First-principles data

| Compound | Symmetry | System | Theory | Remark | Result |
|---|---|---|---|---|---|
| α-quartz silicon dioxide | P3221, trigonal | point defect H_i, charge 0, spin 1/2, about C2 symmetry, nucleus: O with 2 Si at 1.61 Å, 2.36 Å from the atom with the most spin, mean of 2 alike | HSE06 | this charge is never the stable one | ¹⁷O A_iso -15.4 MHz; electron–nuclear dipolar coupling constant T for ¹⁷O (A∥ = A_iso + 2T) -4.27 MHz; ¹⁷O C_Q -5.45 MHz; EFG asymmetry parameter η 0.18; net spin within the atom's Voronoi cell 0.023 electrons; N_s↑ − N_s↓ in the atom's PAW sphere 0.002 electrons |
| monoclinic hafnium dioxide | P21/c, monoclinic | N_i-N_i, charge +1, spin 1/2, about C1 symmetry, nucleus: O with 1 N at 1.44 Å and 3 Hf at 2.13 to 2.33 Å, 2.17 Å from the atom with the most spin | DD-PBE0 on HSE06 geometries | this charge is never the stable one | ¹⁷O A_iso -11.4 MHz; electron–nuclear dipolar coupling constant T for ¹⁷O (A∥ = A_iso + 2T) -19.8 MHz; ¹⁷O C_Q -12.3 MHz; net spin within the atom's Voronoi cell 0.095 electrons |
| sapphire (aluminium oxide) | - | point defect Zr_Al, charge -1, spin 1, about C3 symmetry, nucleus: O with 3 Al at 1.78 to 1.91 Å and 1 Zr at 2.12 Å, 2.12 Å from the atom with the most spin, mean of 3 alike | r2SCAN on HSE06 geometries | in a test radical the isotropic part was over 25% off the all-electron value | ¹⁷O A_iso -2.44 MHz; electron–nuclear dipolar coupling constant T for ¹⁷O (A∥ = A_iso + 2T) 2.03 MHz |
| hafnon (hafnium orthosilicate) | - | point defect F_O, charge 0, spin 1/2, about Cs symmetry, nucleus: O with 1 Si at 1.64 Å and 2 Hf at 2.10 to 2.29 Å, 2.85 Å from the atom with the most spin, mean of 2 alike | r2SCAN on HSE06 geometries | this charge is never the stable one; in a test radical the isotropic part was over 25% off the all-electron value | ¹⁷O A_iso -50.2 MHz; electron–nuclear dipolar coupling constant T for ¹⁷O (A∥ = A_iso + 2T) -10.5 MHz |